First-principles data

Na6WO6 (space group R-3) by r²SCAN -> density ρ 4.17 g cm⁻³, decomposition energy (negative if stable) 5 meV per atom, cohesion energy 4.40 eV per atom
Li₅BiO (space group P2₁/c) by r²SCAN -> E_form -1.1 eV per atom
Sr2ZnTl2Sn (space group Cm) by r²SCAN -> volume per atom 29 Å3/atom
GeTaWS7 (space group P2/m) by r2SCAN+rVV10 -> E_form -0.7 eV per atom
chromium monotelluride (CrTe) (space group P6₃/mmc) by r²SCAN -> highest magnetic moment on any atom 3.85 μ_B, Js 0.99 T, magnitude of the spin polarization at the Fermi level 100 %, energy of the lowest non-ferromagnetic order relative to the ferromagnetic state 53 meV per magnetic atom; vs experimental value: CrTe (NiAs type, P63/mmc): ordered moment = 2.45 μB (for Cr), saturation magnetisation = 0.31 T (293 K)
Ti₃AuSb₅ (space group P2₁/m) by r2SCAN+rVV10 (remark: the magnetic order is undecided) -> highest magnetic moment on any atom 0.38 μ_B, energy of the lowest non-ferromagnetic order relative to the ferromagnetic state -1 meV per magnetic atom
Li₂NiRh₅B₂ (space group P4/mbm), (110) face by r²SCAN -> surface energy 1.7 J/m^2
Re₄OsC (space group P3̄m1) by r²SCAN -> density ρ 20.15 g cm⁻³, decomposition energy (negative if stable) 29 meV per atom, cohesion energy 7.70 eV per atom, DOS(EF) 0.45 per eV per atom
Sc2MoFe3 (space group R-3m) by r²SCAN -> rigidity modulus 60 GPa, E-modulus 155 GPa
MnFe3B2 (space group Pmmn) by PBEsol+DMFT at 600 K with a fixed double counting -> percentage of magnetic-ion-derived states at the poorer edge of the DMFT gap Eg, reported as 0 if Eg is zero or set by a wide band 0.00 %
MnVO₃ (space group Cc) by r2SCAN+U -> volume per atom 10 Å3/atom
PdZrF₈ (space group Pmn2₁) by r2SCAN+rVV10 -> density ρ 4.80 g cm⁻³, decomposition energy (negative if stable) 40 meV per atom, cohesion energy 4.45 eV per atom
LiFe₃Pt₂O₉ (space group P6₃/mcm), (0001) face by r2SCAN+U (remark: may be polar) -> surface energy 1.0 J/m^2
LiZn₂CoMn₂O₈ (space group C222₁) by r2SCAN+U (remark: the magnetic order is undecided) -> net spin moment 0.4 μB per atom
BiIrO₃ (space group P6₃22) by r2SCAN+rVV10 -> volume per atom 14 Å3/atom
ScW2Re2C4 (space group P-3m1), (01-11) surface by r²SCAN -> surface energy 2.8 J/m^2
NiMo₂O₄ (space group Cc) by r2SCAN+U -> incompressibility 150 GPa
Si3O4 (space group C222) by r²SCAN -> net spin moment 0.0 μB per atom
Fe2Si2O7 (space group Aea2) by r2SCAN+U -> density ρ 2.86 g cm⁻³, decomposition energy (negative if stable) 95 meV per atom
rock-salt ZnO (space group Fm-3m) by HSE -> calculated direct gap Eg^dir 3.96 eV; vs experimental value: ZnO (wurtzite, P63mc): band gap = 3.37 eV
CsSrI3 (space group Cmcm) by diffusion Monte Carlo on cohesion (with LDA's fixed nodes) -> atomisation energy per atom calculated with diffusion QMC 3.35 eV per atom
OsNbO₄ (space group I4₁md) by r²SCAN -> density ρ 8.55 g cm⁻³, decomposition energy (negative if stable) 81 meV per atom, cohesion energy 6.32 eV per atom, DOS(EF) 0.08 per eV per atom
rutile-type ruthenium dioxide, (110) face by r²SCAN -> surface energy 1.2 J/m^2
B₆Se (space group R3̄m) by HSE -> calculated E_gap 0.7 eV
CsAgSn2 (space group Fd-3m), (100) surface by r²SCAN -> surface energy 0.3 J/m^2
LiAgFe₂S₄ (space group Pc) by r²SCAN -> E_form -0.7 eV per atom
MnTiTe₂ (space group Pnma) by r2SCAN+rVV10 -> volume per atom 24 Å3/atom
HfTa₂C₂ (space group R3̄m), (011̄8) face by r²SCAN -> surface energy 2.7 J/m^2
Mn3MoO6 (space group R-3) by r²SCAN -> net spin moment 0.0 μB per atom
Sr2CrOsO6 (space group R-3), (2-1-13) surface by r2SCAN+U (remark: may be polar) -> surface energy 1.6 J/m^2
Zr3Se5 (space group P-1), no spin by r2SCAN+rVV10 -> density ρ 5.72 g cm⁻³, cohesion energy 5.51 eV per atom, DOS(EF) 0.405 per eV per atom
silica (SiO₂) (space group I4₁/amd) by r²SCAN -> rigidity modulus 168 GPa, E-modulus 413 GPa; vs experimental value: SiO2 (amorphous, fused quartz): Young's modulus = 73 GPa; SiO2 (amorphous, silica glass): shear modulus = 31.2 GPa